Q: What does transition-state theory with Eckart tunneling on PW6B95-D3(BJ)//ωB97X-D3(BJ) give for the gas-phase oxidative addition Ir(Me-amd)(CO)2 + Si2H6 → Ir(Me-amd)(SiH3)2(CO)2 (Me-amd: N,N'-dimethylacetamidinate) (remark: the same calculation in ωB97M-V missed its lab check on rates; may be far slower at low pressure)?
A: The log10(k∞/cm³ molecule⁻¹ s⁻¹) at 100 °C is -20.9, the log10(k∞/cm³ molecule⁻¹ s⁻¹) at 200 °C is -19.7, the log10(k∞/cm³ molecule⁻¹ s⁻¹) at 300 °C is -18.9 and the log10(k∞/cm³ molecule⁻¹ s⁻¹) at 400 °C is -18.3.

Task: estimate the transition-state theory with Eckart tunneling on PW6B95-D3(BJ)//ωB97X-D3(BJ) result for the gas-phase protolysis Ga(CH3)I2 + HI → GaI3 + CH4 (remark: the same calculation in ωB97M-V missed its lab check on rates).
Answer: log10(k∞/cm³ molecule⁻¹ s⁻¹) at 100 °C -20.8, log10(k∞/cm³ molecule⁻¹ s⁻¹) at 200 °C -19.4, log10(k∞/cm³ molecule⁻¹ s⁻¹) at 300 °C -18.5 and log10(k∞/cm³ molecule⁻¹ s⁻¹) at 400 °C -17.8

Q: What does transition-state theory with Eckart tunneling on r²SCAN-D4//ωB97X-D3(BJ) give for the vapor-phase protonolysis of Ta(N(CH3)2)5 with H2O2, yielding Ta(N(CH3)2)4(OOH) + HN(CH3)2 (remark: the same calculation in ωB97M-V missed its lab check on rates; part of the path wasn't followed, so the barrier may be higher; overstated, as the saddle lies below the reactants)?
A: The log10(k∞/cm³ molecule⁻¹ s⁻¹) at 100 °C is -9.6, the log10(k∞/cm³ molecule⁻¹ s⁻¹) at 200 °C is -10.5, the log10(k∞/cm³ molecule⁻¹ s⁻¹) at 300 °C is -11.2 and the log10(k∞/cm³ molecule⁻¹ s⁻¹) at 400 °C is -11.8.

Task: estimate the transition-state theory with Eckart tunneling on CCSD(T)//ωB97X-D3(BJ) result for the bimolecular gas-phase exchange SiHCl(CH3)2 + AlH3 → SiH2ClCH3 + AlH2(CH3) (remark: not checked against measurements).
Answer: log10(k∞/cm³ molecule⁻¹ s⁻¹) at 100 °C -26.5, log10(k∞/cm³ molecule⁻¹ s⁻¹) at 200 °C -23.9, log10(k∞/cm³ molecule⁻¹ s⁻¹) at 300 °C -22.2 and log10(k∞/cm³ molecule⁻¹ s⁻¹) at 400 °C -20.9

Q: What does transition-state theory with Eckart tunneling on r²SCAN-D4//ωB97X-D3(BJ) give for the gas-phase reaction Pt(CH3)Cl(CO)2 + HCl → PtCl2(CO)2 + CH4 (remark: the same calculation in ωB97M-V missed its lab check on rates)?
A: The log10(k∞/cm³ molecule⁻¹ s⁻¹) at 100 °C is -28.7, the log10(k∞/cm³ molecule⁻¹ s⁻¹) at 200 °C is -25.4, the log10(k∞/cm³ molecule⁻¹ s⁻¹) at 300 °C is -23.3 and the log10(k∞/cm³ molecule⁻¹ s⁻¹) at 400 °C is -21.7.

Q: What does transition-state theory with Eckart tunneling on ωB97M-V//ωB97X-D3(BJ) give for the gas-phase abstraction Cu(Me-amd) + O → Cu(CH3NC(CH2)NCH3) + OH (Me-amd: N,N'-dimethylacetamidinate) (remark: not checked against measurements; in ωB97M-V at 300 °C it's limited by collisions, so only an upper bound; overstated, as the saddle lies below the reactants; the pair may be trapped as a complex)?
A: The log10(k∞/cm³ molecule⁻¹ s⁻¹) at 100 °C is -9.2, the log10(k∞/cm³ molecule⁻¹ s⁻¹) at 200 °C is -9.2, the log10(k∞/cm³ molecule⁻¹ s⁻¹) at 300 °C is -9.1 and the log10(k∞/cm³ molecule⁻¹ s⁻¹) at 400 °C is -9.1.

Q: What does transition-state theory with Eckart tunneling on PW6B95-D3(BJ)//ωB97X-D3(BJ) give for the gas-phase abstraction Co(EtCp)2 + OH → Co(cyclo[C(CHCH3)CHCHCHCH])(EtCp) + H2O (remark: not checked against measurements; overstated, as the saddle lies below the reactants)?
A: The log10(k∞/cm³ molecule⁻¹ s⁻¹) at 100 °C is -9.4, the log10(k∞/cm³ molecule⁻¹ s⁻¹) at 200 °C is -9.7, the log10(k∞/cm³ molecule⁻¹ s⁻¹) at 300 °C is -10.2 and the log10(k∞/cm³ molecule⁻¹ s⁻¹) at 400 °C is -10.5.

Task: estimate the transition-state theory with Eckart tunneling on ωB97M-V//ωB97X-D3(BJ) result for the gas-phase ligand exchange SiH3N(CH3)2 + Si(CH3)3(N(CH3)2) → SiH2(N(CH3)2)2 + SiH(CH3)3 (remark: not checked against measurements; part of the path wasn't followed, so the barrier may be higher).
Answer: log10(k∞/cm³ molecule⁻¹ s⁻¹) at 100 °C -32.2, log10(k∞/cm³ molecule⁻¹ s⁻¹) at 200 °C -29.0, log10(k∞/cm³ molecule⁻¹ s⁻¹) at 300 °C -26.9 and log10(k∞/cm³ molecule⁻¹ s⁻¹) at 400 °C -25.5

Q: What does transition-state theory with Eckart tunneling on ωB97M-V//ωB97X-D3(BJ) give for the gas-phase reaction TaF4I + HI → TaF3I2 + HF (remark: this method missed its lab check on rates)?
A: The log10(k∞/cm³ molecule⁻¹ s⁻¹) at 100 °C is -19.7, the log10(k∞/cm³ molecule⁻¹ s⁻¹) at 200 °C is -18.5, the log10(k∞/cm³ molecule⁻¹ s⁻¹) at 300 °C is -17.6 and the log10(k∞/cm³ molecule⁻¹ s⁻¹) at 400 °C is -17.0.

Q: What does transition-state theory with Eckart tunneling on CCSD(T)//ωB97X-D3(BJ) give for the gas-phase oxidative addition W(CO)5 + HBr → WHBr(CO)5 (remark: the same calculation in ωB97M-V missed its lab check on rates; in ωB97M-V at 300 °C it's limited by collisions, so only an upper bound; part of the path wasn't followed, so the barrier may be higher; overstated, as the saddle lies below the reactants; may be far slower at low pressure; its basis overbinds saddles with such heavy atoms, so the barrier is probably too low)?
A: The log10(k∞/cm³ molecule⁻¹ s⁻¹) at 100 °C is -9.6, the log10(k∞/cm³ molecule⁻¹ s⁻¹) at 200 °C is -9.5, the log10(k∞/cm³ molecule⁻¹ s⁻¹) at 300 °C is -9.5 and the log10(k∞/cm³ molecule⁻¹ s⁻¹) at 400 °C is -9.5.

Q: What does transition-state theory with Eckart tunneling on PW6B95-D3(BJ)//ωB97X-D3(BJ) give for the gas-phase protolysis Co(EtCp)2 + N2H4 → Co(NH2NH)(EtCp) + EtCpH (EtCpH: 1-ethylcyclopentadiene) (remark: the same calculation in ωB97M-V missed its lab check on rates)?
A: The log10(k∞/cm³ molecule⁻¹ s⁻¹) at 100 °C is -32.9, the log10(k∞/cm³ molecule⁻¹ s⁻¹) at 200 °C is -29.1, the log10(k∞/cm³ molecule⁻¹ s⁻¹) at 300 °C is -26.6 and the log10(k∞/cm³ molecule⁻¹ s⁻¹) at 400 °C is -24.8.

Task: estimate the transition-state theory with Eckart tunneling on r²SCAN-D4//ωB97X-D3(BJ) result for the gas-phase reaction Mo(MeCp)(CO)(NO) + SiH3NHSiH3 → MoH(N(SiH3)2)(MeCp)(CO)(NO) (second reactant: a molecular model of an imide bridge; surface modeled: silicon nitride) (remark: not checked against measurements; overstated, as the saddle lies below the reactants; the pair may be trapped as a complex).
Answer: log10(k∞/cm³ molecule⁻¹ s⁻¹) at 100 °C -10.7, log10(k∞/cm³ molecule⁻¹ s⁻¹) at 200 °C -11.8, log10(k∞/cm³ molecule⁻¹ s⁻¹) at 300 °C -12.5 and log10(k∞/cm³ molecule⁻¹ s⁻¹) at 400 °C -12.9

Task: estimate the transition-state theory with Eckart tunneling on ωB97M-V//ωB97X-D3(BJ) result for the gas-phase ligand exchange Hf(N(CH3)2)3Cp + BH3 → HfH(N(CH3)2)2Cp + BH2N(CH3)2 (remark: not checked against measurements; in ωB97M-V at 300 °C it's limited by collisions, so only an upper bound; overstated, as the saddle lies below the reactants).
Answer: log10(k∞/cm³ molecule⁻¹ s⁻¹) at 100 °C -9.2, log10(k∞/cm³ molecule⁻¹ s⁻¹) at 200 °C -9.2, log10(k∞/cm³ molecule⁻¹ s⁻¹) at 300 °C -9.1 and log10(k∞/cm³ molecule⁻¹ s⁻¹) at 400 °C -9.1

Task: estimate the transition-state theory with Eckart tunneling on ωB97M-V//ωB97X-D3(BJ) result for the gas-phase ligand exchange Rh(EtCp)(cod) + AlCl3 → Rh(cod)Cl + Al(EtCp)Cl2 (cod: 1,5-cyclooctadiene) (remark: not checked against measurements; in ωB97M-V at 300 °C it's limited by the products' separation, so only an upper bound; overstated, as the saddle lies below the reactants).
Answer: log10(k∞/cm³ molecule⁻¹ s⁻¹) at 100 °C -26.2, log10(k∞/cm³ molecule⁻¹ s⁻¹) at 200 °C -22.3, log10(k∞/cm³ molecule⁻¹ s⁻¹) at 300 °C -19.7 and log10(k∞/cm³ molecule⁻¹ s⁻¹) at 400 °C -18.0

Q: What does transition-state theory with Eckart tunneling on r²SCAN-D4//ωB97X-D3(BJ) give for the gas-phase reaction MoF5 + CH3OH → Mo(CH3O)F4 + HF (remark: the same calculation in ωB97M-V missed its lab check on rates; overstated, as the saddle lies below the reactants)?
A: The log10(k∞/cm³ molecule⁻¹ s⁻¹) at 100 °C is -10.4, the log10(k∞/cm³ molecule⁻¹ s⁻¹) at 200 °C is -11.2, the log10(k∞/cm³ molecule⁻¹ s⁻¹) at 300 °C is -11.8 and the log10(k∞/cm³ molecule⁻¹ s⁻¹) at 400 °C is -12.1.

Q: What does transition-state theory with Eckart tunneling on PW6B95-D3(BJ)//ωB97X-D3(BJ) give for the gas-phase reaction Mo(OH)2Cl2 + H2O → Mo(OH)3Cl + HCl (remark: the same calculation in ωB97M-V missed its lab check on rates; overstated, as the saddle lies below the reactants)?
A: The log10(k∞/cm³ molecule⁻¹ s⁻¹) at 100 °C is -14.7, the log10(k∞/cm³ molecule⁻¹ s⁻¹) at 200 °C is -14.2, the log10(k∞/cm³ molecule⁻¹ s⁻¹) at 300 °C is -14.1 and the log10(k∞/cm³ molecule⁻¹ s⁻¹) at 400 °C is -14.0.